[r2SCAN ΔSCF on r2SCAN+rVV10 geometries] bare Ir(111) surface, surface Ir atom (bonded to 9 Ir, and to Pt of the adsorbate; level with the adsorbate-free surface's top heavy atom; one of 3 alike) beside the adsorbed product of the step Pt(MeCp)Me3 → Pt(MeCp)Me2* + Me*, coverage 0.98 × 10¹⁴ cm⁻² (remark: its lab check passed, but had no case like this; the product may have lower forms): core-level Ir 4f7/2 binding energy (from the Fermi level, calibrated to one measured line) = 60.35 eV, core-level Ir 4f7/2 binding-energy shift (relative to the substrate's own line) = -0.46 eV, initial-state part of the Ir 4f7/2 shift (relative to the substrate's own line) = -0.50 eV, final-state (screening) part of the Ir 4f7/2 shift (relative to the substrate's own line) = 0.04 eV